H interstitial at the coincidence-site-lattice interface between CoAl(110) and Si-terminated 3C-SiC(111), areal solute density 1/0.90 nm⁻², commensurate 8:11 surface cells, θ = 12.4°, ε(SiC) = 3.1%, -3.3% by PBEsol (remark: not checked against measurements; an idealized interface, with no sites tried inside the SiC; the host has moments that may be an artifact; the interface was relaxed in a higher electronic state) => lowest segregation energy relative to an interstitial site in bulk CoAl (negative = favored) -0.98 eV